One impact of a neutral 50 eV Ar atom on amorphous SiO2 (1.4 free OH nm⁻²) (incident along the normal, aimed at a point 0.1 Å from the highest Si atom, on a line that passes 1.28 Å from O at the top and 1.96 Å from H 0.1 Å above the top, slab at 0 K) was studied in r2SCAN molecular dynamics (remark: the slab is thin for this impact; one trajectory, not a mean; a learned potential made the glass), where its maximum depth d_max of Ar below the topmost host atom (negative above it) equals -0.09 Å.

hydroxylated wurtzite ZnO(0001) (5.6 bridging OH per nm²) with adsorbed C2H6 (non-dissociative adsorption, θ = 0.92 nm⁻²) was studied in r2SCAN+rVV10 (remark: not checked against measurements; the slab has an unscreened polarization field), where its adsorption energy (negative if bound) equals -0.35 eV.